ligand substitution in water (C4H5NO4²⁻ + [Fe(H2O)6]³⁺ ⇌ [Fe(C4H5NO4)(H2O)3]⁺ + 3 H2O), ligand, in any protonation state: L-aspartate
functional: LC-ωPBE-D3(BJ)/SMD//B3LYP-D4 with no outer waters
remark: the same calculation in ωB97M-V/SMD missed its lab check; the method's mean absolute error on like measurements is 8.8 log units
log K for binding at 25 °C: 37.6

complexation reaction [Ag(H2O)5]⁺ + C3H2O4²⁻ → [Ag(C3H2O4)(H2O)2]⁻ + 3 H2O in water, ligand, in any protonation state: malonate
functional: PBE0-D3(BJ)/SMD//B3LYP-D4 with no outer waters
remark: the same calculation in ωB97M-V/SMD missed its lab check; the method's mean absolute error on like measurements is 8.8 log units; a structure keeps a stray imaginary mode
log K for binding at 25 °C: 7.5

[Mg(H2O)6]²⁺ + C4H4O6²⁻ = [Mg(C4H4O6)(H2O)5] + H2O (aqueous), ligand, in any protonation state: L-tartrate
functional: ωB97M-V/C-PCM//B3LYP-D4 with no outer waters
remark: the same calculation in ωB97M-V/SMD missed its lab check
log K for binding at 25 °C: 13.5

[Sn(H2O)5]²⁺ + C3H3N2⁻ = [Sn(C3H4N2)(OH)(H2O)]⁺ + 3 H2O (aqueous), ligand, in any protonation state: imidazole
functional: PBE0-D3(BJ)/SMD//B3LYP-D4 with 12 explicit outer waters
remark: the same calculation in ωB97M-V/SMD missed its lab check; the method's mean absolute error on like measurements is 2.2 log units
log K for binding at 25 °C: 15.7

[Hg(H2O)6]²⁺ + C2H3O2⁻ = [Hg(C2H3O2)(H2O)3]⁺ + 3 H2O (aqueous), ligand, in any protonation state: acetate
functional: r2SCAN-D4/SMD//B3LYP-D4 with no outer waters
remark: the same calculation in ωB97M-V/SMD missed its lab check; the method's mean absolute error on like measurements is 8.8 log units
log K for binding at 25 °C: 11.0

formation of [In(C4H13N3)(H2O)3]³⁺ from [In(H2O)6]³⁺ and C4H13N3 in aqueous solution with release of 3 H2O, ligand, in any protonation state: diethylenetriamine
functional: LC-ωPBE-D3(BJ)/SMD//B3LYP-D4 with no outer waters
remark: the same calculation in ωB97M-V/SMD missed its lab check; the method's mean absolute error on like measurements is 8.8 log units
log K for binding at 25 °C: 29.4

aqueous complex-formation reaction Cu(H2O)4⁺ + CH3S⁻ = Cu(CH3S)(H2O)2⁰ + 2 H2O, ligand, in any protonation state: methanethiolate
functional: ωB97M-V/SMD//B3LYP-D4 with no outer waters
remark: this method missed its lab check; the method's mean absolute error on like measurements is 8.1 log units
log K for binding at 25 °C: 20.4
ΔG°_rxn(25 °C): -116.6 kJ mol⁻¹

reaction [Zn(H2O)6]²⁺ + C7H5O2⁻ ⇌ [Zn(C7H5O2)(H2O)5]⁺ + H2O in aqueous solution, ligand, in any protonation state: benzoate
functional: PBE0-D3(BJ)/SMD//B3LYP-D4 with no outer waters
remark: the same calculation in ωB97M-V/SMD missed its lab check; the method's mean absolute error on like measurements is 8.8 log units
log K for binding at 25 °C: 6.6

reaction [Ni(H2O)6]²⁺ + NO3⁻ ⇌ [Ni(NO3)(H2O)5]⁺ + H2O in aqueous solution, ligand, in any protonation state: nitrate
functional: ωB97M-V/SMD//B3LYP-D4 with no outer waters
remark: this method missed its lab check; the method's mean absolute error on like measurements is 8.1 log units
log K for binding at 25 °C: 3.1
ΔG°_rxn(25 °C): -18.0 kJ mol⁻¹

the aqueous equilibrium [Ir(H2O)6]³⁺ + NO3⁻ ⇌ [Ir(NO3)(H2O)5]²⁺ + H2O, ligand, in any protonation state: nitrate
functional: LC-ωPBE-D3(BJ)/SMD//B3LYP-D4 with no outer waters
remark: the same calculation in ωB97M-V/SMD missed its lab check; the method's mean absolute error on like measurements is 8.8 log units
log K for binding at 25 °C: 4.7

formation of [Al(C2H5NO2)(OH)(H2O)4]²⁺ from [Al(H2O)6]³⁺ and C2H4NO2⁻ in aqueous solution with release of H2O, ligand, in any protonation state: glycinate
functional: PBE0-D3(BJ)/SMD//B3LYP-D4 with 12 explicit outer waters
remark: the same calculation in ωB97M-V/SMD missed its lab check; the method's mean absolute error on like measurements is 2.2 log units
log K for binding at 25 °C: 6.9

the aqueous equilibrium [Ga(H2O)6]³⁺ + C2O4²⁻ ⇌ [Ga(C2O4)(H2O)4]⁺ + 2 H2O, ligand, in any protonation state: oxalate
functional: ωB97M-V/SMD//B3LYP-D4 with 12 explicit outer waters plus a DLPNO-CCSD(T) correction found without them
remark: the same calculation in ωB97M-V/SMD missed its lab check; the method's mean absolute error on like measurements is 2.3 log units
log K for binding at 25 °C: 15.0

the aqueous equilibrium [Mg(H2O)6]²⁺ + SO4²⁻ ⇌ [Mg(SO4)(H2O)5] + H2O, ligand, in any protonation state: sulfate
functional: ωB97M-V/C-PCM//B3LYP-D4 with no outer waters
remark: the same calculation in ωB97M-V/SMD missed its lab check
log K for binding at 25 °C: 14.6

the aqueous equilibrium [Zn(H2O)6]²⁺ + C2H4NO2⁻ ⇌ [Zn(C2H4NO2)(H2O)4]⁺ + 2 H2O, ligand, in any protonation state: acetohydroxamate
functional: DLPNO-CCSD(T)/CBS//B3LYP-D4 plus ωB97M-V/SMD solvation with no outer waters
remark: the same calculation in ωB97M-V/SMD missed its lab check; the method's mean absolute error on like measurements is 9.5 log units
log K for binding at 25 °C: 17.3

the aqueous equilibrium [Ru(H2O)6]²⁺ + C3H4N2 ⇌ [Ru(C3H4N2)(H2O)5]²⁺ + H2O, ligand, in any protonation state: imidazole
functional: ωB97M-V/SMD//B3LYP-D4 with 12 explicit outer waters plus a DLPNO-CCSD(T) correction found without them
remark: the same calculation in ωB97M-V/SMD missed its lab check; the method's mean absolute error on like measurements is 2.3 log units; a structure keeps a stray imaginary mode
log K for binding at 25 °C: 10.7

reaction [Ga(H2O)6]³⁺ + C5HF6O2⁻ ⇌ [Ga(C5HF6O2)(H2O)4]²⁺ + 2 H2O in aqueous solution, ligand, in any protonation state: hexafluoroacetylacetonate
functional: r2SCAN-D4/SMD//B3LYP-D4 with no outer waters
remark: the same calculation in ωB97M-V/SMD missed its lab check; the method's mean absolute error on like measurements is 8.8 log units
log K for binding at 25 °C: 9.5